DFT results

| crystal | symmetry | case | theory | remark | result |
|---|---|---|---|---|---|
| In₄As₃P | P4̄3m, no. 215 | uniaxial [001] strain of +2.25%, laterally clamped | AM05 | - | strain energy 3.559 meV atom⁻¹; uniaxial stress (+ tensile, − compressive) 1.783 GPa |
| Ti₄AlN₃ MAX phase | - | under uniaxial strain of -2.4% in the [112̄0] direction | PET-MAD-S 1.6 (machine-learned potential) | - | strain energy 6.925 meV atom⁻¹; uniaxial stress (+ tensile, − compressive) -8.233 GPa |
| Cu2AlGaO4 | P-3m1 | -3% biaxial strain in the (0001) plane, other dimensions held | WC | doubtful | reciprocal of the direction-averaged inverse hole effective mass 1.934 m_0 |
| SbNiO3 | P4mm | on the lattice of SbMnO3 | DFT (LDA) | - | mean density of states in a window of roughly ±0.4 eV centred on E_F 0.523 states/eV per atom; maximum atom-resolved spin moment 0.760 Bohr magnetons |